DFT results

InGa2NSb2 (Cm, No. 8)
functional: DFT-r2SCAN
unit cell dimension a: 13.53 Å
lattice parameter b: 3.974 Å
c-axis length: 5.732 Å
crystallographic density Dx: 6.045 g/cm3
⟨dNN⟩: 2.256 Å
angle between the a and c axes of the conventional cell: 114.1 deg

CdZn6Se7 (R3m, No. 160), +0.75% (0001) biaxial strain
functional: DFT-HSE06
unit cell dimension a: 4.100 Å
c-axis length: 69.77 Å
crystallographic density Dx: 5.185 g/cm3
⟨dNN⟩: 2.479 Å
shortest Se–X distance (X in the first shell): 2.462 Å
distance from Se to its farthest first-shell neighbor: 2.647 Å

InGa5P2Sb4 (P3m1), +0.75% biaxial strain in the (0001) plane
functional: DFT-r2SCAN
unit cell dimension a: 4.244 Å
c-axis length: 20.93 Å
crystallographic density Dx: 5.150 g/cm3
⟨dNN⟩: 2.547 Å
shortest P–X distance (X in the first shell): 2.375 Å
distance from P to its farthest first-shell neighbor: 2.544 Å

RhPd (I41/amd, No. 141), +3% uniaxial strain parallel to [001]
functional: DFT-r2SCAN
unit cell dimension a: 3.817 Å
c-axis length: 7.944 Å
crystallographic density Dx: 12.01 g/cm3
⟨dNN⟩: 2.699 Å
shortest Pd–X distance (X in the first shell): 2.699 Å
distance from Pd to its farthest first-shell neighbor: 2.754 Å

ScFeC2 (Amm2), +1.6% biaxial strain in the (001) plane
functional: DFT-PBEsol
unit cell dimension a: 3.241 Å
lattice parameter b: 4.531 Å
c-axis length: 5.704 Å
crystallographic density Dx: 4.949 g/cm3
⟨dNN⟩: 1.778 Å
shortest Sc–X distance (X in the first shell): 2.431 Å

La2YScO6 (P-6m2, No. 187), -1% uniaxial strain parallel to [0001]
functional: DFT-HSE06
unit cell dimension a: 6.063 Å
c-axis length: 6.090 Å
crystallographic density Dx: 4.348 g/cm3
⟨dNN⟩: 2.252 Å
shortest Sc–X distance (X in the first shell): 2.206 Å
distance from Sc to its farthest first-shell neighbor: 2.206 Å

Zr3W2 (I4/mmm), +0.8% uniaxial strain along [001]
functional: DFT-r2SCAN
unit cell dimension a: 3.375 Å
c-axis length: 17.42 Å
crystallographic density Dx: 10.73 g/cm3
⟨dNN⟩: 2.853 Å
shortest W–X distance (X in the first shell): 2.828 Å
distance from W to its farthest first-shell neighbor: 2.954 Å

Ruddlesden-Popper strontium orthotitanate, +4.5% uniaxial strain parallel to [110]
functional: DFT-PBEsol
unit cell dimension a: 3.946 Å
c-axis length: 12.39 Å
crystallographic density Dx: 4.951 g/cm3
⟨dNN⟩: 2.104 Å
shortest Sr–X distance (X in the first shell): 2.445 Å
distance from Sr to its farthest first-shell neighbor: 2.870 Å
experiment: unstrained Sr2TiO4 (I4/mmm): density = 4.7 g/cm³; unstrained Sr2TiO4 (K2MgF4 type, I4/mmm): a = 3.884, c = 12.6 Å

Ce2FeGe4 (Amm2, No. 38)
functional: DFT-PBEsol
unit cell dimension a: 4.119 Å
lattice parameter b: 4.167 Å
c-axis length: 15.86 Å
crystallographic density Dx: 7.644 g/cm3
⟨dNN⟩: 2.564 Å
shortest Fe–X distance (X in the first shell): 2.301 Å

PtRhNiAl3 (P4mm), -2.4% uniaxial strain along [110]
functional: DFT-r2SCAN
unit cell dimension a: 2.895 Å
c-axis length: 9.352 Å
crystallographic density Dx: 9.276 g/cm3
⟨dNN⟩: 2.524 Å
shortest Pt–X distance (X in the first shell): 2.640 Å
distance from Pt to its farthest first-shell neighbor: 3.226 Å

Au4Cu3Hg (I4/mmm, No. 139)
functional: DFT-PBEsol
remark: doubtful
unit cell dimension a: 3.985 Å

CoAu6Al (P4/mmm)
functional: DFT-PBEsol
remark: not the ground state
unit cell dimension a: 4.071 Å
c-axis length: 7.725 Å
crystallographic density Dx: 16.45 g/cm3
⟨dNN⟩: 2.798 Å

MoInF6 (Fm-3m, No. 225)
functional: DFT-r2SCAN
unit cell dimension a: 8.246 Å
crystallographic density Dx: 3.847 g/cm3
⟨dNN⟩: 2.055 Å

ordered Sr0.5Ca0.5Bi3 (Cmmm, No. 65), chemically ordered, P4/mmm
functional: DFT-PBEsol
unit cell dimension a: 6.955 Å
lattice parameter b: 6.972 Å
c-axis length: 10.01 Å
crystallographic density Dx: 9.450 g/cm3
⟨dNN⟩: 3.475 Å

Ru2Co3Si10 (R-3m, No. 166), at 10 GPa
functional: DFT-r2SCAN
unit cell dimension a: 3.701 Å
c-axis length: 48.62 Å
crystallographic density Dx: 5.701 g/cm3
⟨dNN⟩: 2.290 Å
shortest Co–X distance (X in the first shell): 2.212 Å
distance from Co to its farthest first-shell neighbor: 2.282 Å

SrCuO6I (P-31c)
functional: DFT-r2SCAN
unit cell dimension a: 5.145 Å
c-axis length: 10.75 Å
crystallographic density Dx: 5.043 g/cm3
⟨dNN⟩: 1.964 Å
shortest Sr–X distance (X in the first shell): 2.535 Å
distance from Sr to its farthest first-shell neighbor: 2.535 Å

GaAl2Sb3 (P63mc)
functional: DFT-HSE06
unit cell dimension a: 4.343 Å
c-axis length: 21.46 Å
crystallographic density Dx: 4.633 g/cm3
⟨dNN⟩: 2.664 Å

NpSb2 (Cmce)
functional: DFT-PBEsol
unit cell dimension a: 6.092 Å
lattice parameter b: 6.041 Å
c-axis length: 16.80 Å
crystallographic density Dx: 10.32 g/cm3
⟨dNN⟩: 3.011 Å

Pb2SnHg2Te5 (R3m)
functional: DFT-r2SCAN
unit cell dimension a: 4.474 Å
c-axis length: 54.77 Å
crystallographic density Dx: 8.249 g/cm3
⟨dNN⟩: 3.123 Å

MgAg2SnTe4 (C2, No. 5)
functional: DFT-HSE06
unit cell dimension a: 9.198 Å
lattice parameter b: 12.75 Å
c-axis length: 6.504 Å
crystallographic density Dx: 5.351 g/cm3
⟨dNN⟩: 2.786 Å

LaNi7O12 (Im-3, No. 204), at 6 GPa
functional: DFT-r2SCAN
unit cell dimension a: 7.148 Å
crystallographic density Dx: 6.746 g/cm3
⟨dNN⟩: 1.898 Å
shortest La–X distance (X in the first shell): 2.580 Å
distance from La to its farthest first-shell neighbor: 2.580 Å
volume change: -2.549 %

ordered Sc4As0.5P0.5Bi3 (Immm, No. 71), +0.5% (100) biaxial strain
functional: DFT-r2SCAN
unit cell dimension a: 8.211 Å
lattice parameter b: 8.385 Å
c-axis length: 11.79 Å
crystallographic density Dx: 7.037 g/cm3
⟨dNN⟩: 2.863 Å
shortest Bi–X distance (X in the first shell): 2.937 Å

V6Al2C (Immm, No. 71)
functional: DFT-PBEsol
unit cell dimension a: 5.650 Å
lattice parameter b: 5.877 Å
c-axis length: 6.926 Å
crystallographic density Dx: 5.366 g/cm3
⟨dNN⟩: 2.155 Å

BaPbTa2O6 (P4/mmm, No. 123), +2% (001) biaxial strain
functional: DFT-r2SCAN
unit cell dimension a: 4.154 Å
c-axis length: 8.075 Å
crystallographic density Dx: 9.560 g/cm3
⟨dNN⟩: 2.216 Å
shortest Ta–X distance (X in the first shell): 2.008 Å
distance from Ta to its farthest first-shell neighbor: 2.077 Å